First-principles data

We ran DFT-HSE06 on an ordered In0.4Al0.6P(100) slab [Imm2, orthorhombic] (film 8.0 angstroms in thickness) and found that its computed min. direct gap is 2.199 eV.
In the lab, Zr (α (hcp), P63/mmc) shows a mean surface energy of 1.9 J/m². We ran DFT-PBE on an ω-zirconium(0001) slab [P6/mmm, hexagonal] (film 11.5 angstroms in thickness) and found that its γ_surf is 2.01 J/m^2.
We ran DFT-PBE on the neutral Va(Y) defect in CaNa3Se4Y [P-43m, cubic] (36-site supercell) and found that its total spin magnetic moment of the cell is 3 μ_B and its largest local spin magnetic moment μ_spin is 0.324 μ_B.
When a (010) surface slab of CoB (cobalt monoboride) (ca. 11 Å thick, outermost boron exchanged for aluminum) is calculated with DFT-PBEsol, the density of states within about 0.2 eV of the Fermi energy is 0.661 states/eV per atom, the spin polarisation near the Fermi level is -14.06 % and the largest local spin magnetic moment μ_spin is 0.476 μ_B.